Calculated properties

| Compound | System | Theory | Remark | Result |
|---|---|---|---|---|
| bare ruthenium (0001) substrate | band of the antisymmetric stretch of H bonded to B and Ru (the higher in wavenumber of 2 such; one mode per cell) at the reacting site after the step BH3 → BH2* + H*, cell area 1.0 nm² | GGA-PBEsol | such values missed their lab check in r2SCAN+rVV10; the product may have lower forms | harmonic frequency ω 1154 cm⁻¹ |
| Pb monomer on bare GaN(10-10) | - | GGA-PBEsol | the same calculation in r2SCAN+rVV10 missed its lab check on metal adatoms | adsorption energy relative to the free atom (negative = bound) -2.651 eV |
| Zn₂SnO₄ (P₄₁₂₂) with substitutional In_Zn on 3.12% of Zn sites, 7.7×10²⁰ /cm³ | ordered neutral dopants, site CN = 6 (O neighbors), undoped-host lattice (r2SCAN), site sym. 2, w/o SOC | LAK on r2SCAN geometries | not checked against measurements; another form is close in energy, and other methods may prefer it | Fermi energy measured from the bottom of the conduction band 0.944 eV |
| amorphous indium gallium zinc oxide with an atomic ratio of In:Ga:Zn = 1:3:2 | Ga atom (neighbours O at 1.83, 1.85, 1.86 and 1.87 Å; nearest metal Ga at 2.81 Å; 2.18 Å from the defect) at an O vacancy (charge +2; the missing O was bonded to 2 Ga and 1 Zn; nearest metals Ga at 2.0 Å, Zn at 2.2 Å, Ga at 2.2 Å, Ga at 2.9 Å and Ga at 2.9 Å) | HSE06 ΔSCF on r2SCAN geometries | not checked against measurements; a learned potential made the glass; without the cell's charged background, about 0.2 eV higher per unit of positive charge | ΔBE(Ga 2p) relative to the Ga mean in the defect-free film 0.43 eV |